Calculations on the (010) facet of orthorhombic CN [No. 58] (10.6 Å thick layer) with DFT (LDA) (remark: doubtful) yield a work function of 4.58 eV.
Calculations on the (100) facet of tetragonal La$_{4}$InTe$_{3}$ [No. 139] (6.4 Å thick layer) with HSE12 yield a work function of 3.17 eV.
Calculations on monoclinic Y$_{3}$Pt$_{2}$Ga$_{4}$ [No. 12] with DFT-PBEsol yield an enthalpy of formation of -0.97 eV per atom.
With hybrid DFT (HSE06), we obtain for a (100)-cut slab of CaZnAl (roughly 9 angstroms thick, using the ordered phase's crystallographic axes, outermost aluminum atoms replaced by gallium) a work function of 3.71 eV.
With PET-OMat-S (machine-learned potential), we obtain for Zn$_\text{Si}$ in hexagonal Y$_{2}$PtSi$_{3}$ [No. 191] (1 out of 12) a ΔE$_{sub}$ of 0.64 eV.
Calculations on neutral O$_\text{i}$ in 2H-VSe$_{2}$ [No. 194] (V-rich environment, 24 atoms per supercell) with rVV10 yield a formation energy E$_{f}$ of 2.13 eV.
Calculations on triclinic AlGaP$_{2}$Te$_{4}$Se$_{4}$ [No. 1] with GW (G0W0 from PBE) yield a computed electronic band gap of 1.56 eV.
With HISS, we obtain for rhombohedral CaMg$_{2}$Pt$_{9}$ [No. 166] a density of states within about 0.4 eV of the Fermi energy of 0.453 states/eV per atom.
Calculations on Si substituting for Ru in L12 NbRu3 [Pm-3m] (1 in 24) with hybrid DFT (HSE06) (remark: doubtful: it includes the strain energy of another functional's geometry) yield a ΔE$_{sub}$ of -1.67 eV.
With hybrid DFT (HSE06), we obtain for a (100) slab of strontium cobalt tungstate [No. 87] (11.0 Å film) (remark: not the ground state; doubtful: this k-mesh is coarse for a metal) an E$_{vac}$ − E$_{VBM}$ of 5.58 eV.
Calculations on the (11$\bar{2}$0) facet of rhombohedral RbAlSbH [No. 160] (8.7 Å thick layer) with DFT (r2SCAN) yield an EA of 2.40 eV.
With HSE12, we obtain for orthorhombic CaAg$_{2}$ [No. 74] a density of states within about 0.4 eV of the Fermi energy of 0.333 states/eV per atom.